{"compound": "H-terminated Ge(110) except at the reaction site", "system": "reaction SiHCl3(g) → SiHCl2* + Cl* (dissociative adsorption) at two bonded surface atoms (bare Ge and bare Ge), 1.36 nm² cell", "method": "r²SCAN+rVV10", "transition-state interatomic distance of the Si–Ge bond made in the reaction [Å]": 2.78, "transition-state interatomic distance of the Cl–Ge bond made in the reaction [Å]": 2.53, "d(Si–Cl) at the TS (bond cleaved) [Å]": 2.23, "lower bound on the TS imaginary frequency [cm⁻¹]": 74}
{"compound": "Si(001)-(2×1):H surface with SB steps of the rebonded type, bare only at the reaction site", "system": "reaction SiH2Cl2(g) → SiH2Cl* + Cl* (dissociative adsorption; SiH2Cl goes to the Ge atom and Cl to the Si atom) at two neighbouring rebonded atoms at a step's foot (bare Si and bare Ge), 4.73 nm² cell", "method": "r²SCAN+rVV10", "transition-state interatomic distance of the Si–Ge bond made in the reaction [Å]": 2.90, "transition-state interatomic distance of the Cl–Si bond made in the reaction [Å]": 2.41, "d(Si–Cl) at the TS (bond cleaved) [Å]": 2.19, "lower bound on the TS imaginary frequency [cm⁻¹]": 57}